Simulation summary

compound	space group	case	functional	remark	result
TaN	P-6m2	O trapped at a vacancy of Ta	PBEsol on rescaled r²SCAN geometries	not checked against measurements	log10 of the vacancies per host atom needed to trap half of the O (100 °C) -17.7; log10 of the vacancies per host atom needed to trap half of the O (400 °C) -10.2; log10 of the vacancies per host atom needed to trap half of the O (800 °C) -6.8
β-Si3N4(0001) with 6.0 OH and 6.0 NH per nm²	-	MoCl5 adsorbed, 1.50 nm² cell	optB88-vdW//r²SCAN+rVV10	not checked against measurements; includes a surface proton's move; the slab has a lower form	molecular adsorption energy (negative if bound) -1.64 eV
trivalent Ge center back-bonded to two Ge atoms and one O atom near the Ge(001)/Al2O3 interface	-	0.3 Å into the Ge from interface 2, the lower (001) face of Ge against Al2O3, total charge +1, reaction: among the atoms of Ge-H + H in a bond of the channel, a step that breaks Ge-H, Ge-H, Ge-H and O-Al and forms Ge-H, Ge-Ge and O-H	HSE06	one path at one site in one model; not checked against measurements	energy of the initial state relative to the neutral dangling bond alone, H2 in the gas and a hole at the valence edge of Ge 0.65 eV; energy of the final state relative to the neutral dangling bond alone, H2 in the gas and a hole at the valence edge of Ge -1.57 eV
gaseous Si(iBu)F2⁻	-	singlet, anion of: difluoro(isobutyl)silicon	ωB97X-D3(BJ)	-	Si-C distance (center to ligand) 1.947 Å; Si-F distance (center to ligand) 1.690 Å; smallest C-Si-F angle 96 degrees; largest C-Si-F angle 98 degrees; F-Si-F angle 97 degrees
m-Hf0.5Zr0.5O2 (011) slab in vacuum (P21/c, 16 cation layers)	-	Hf planes alternating with Zr planes, no capping or adsorbates	r²SCAN+rVV10	not checked against measurements	spacing between cation layers 13 and 14 (counted from the face with the higher vacuum level) 1.494 Å; spacing between cation layers 14 and 15 (counted from the face with the higher vacuum level) 2.261 Å; spacing between cation layers 15 and 16 (counted from the face with the higher vacuum level) 1.283 Å
the gas-phase dissociative electron attachment e⁻ + GaBr3 → GaBr2⁻ + Br	-	-	B2GP-PLYP-D3(BJ)//ωB97X-D3(BJ)	not checked against measurements	thermochemical threshold energy at 0 K 0.41 eV
adsorbate-free amorphous InGaZnO4	-	etch step HF(g) → F (on 1 Zn) + H (on 1 O) (HF splitting its H-F bond, starting over Zn and O), simulation cell with a 1.16 nm² cross-section parallel to the surface	ωB97M-V//r²SCAN+rVV10	not checked against measurements; one patch of a glass that a learned potential made	adsorption energy before reaction (negative if bound) -0.54 eV; reaction energy (from the separated reactants to the product) -1.70 eV; energy of the same dissociation (from the separated reactants to its lowest product found, which may be bonded otherwise than in the equation) -1.81 eV
decomposition of surface-bound AlH2Br to surface-bound AlHBr and hydrogen adatom on Mo(110)	-	-	harmonic transition-state theory on rev-vdW-DF2	this method missed its lab check on barriers	log10 of the forward rate constant in s⁻¹ (200 °C) 12.7; log10 of the forward rate constant in s⁻¹ (300 °C) 12.8; log10 of the forward rate constant in s⁻¹ (400 °C) 12.8; log10 of the reaction probability per collision from the gas (300 °C) 0.0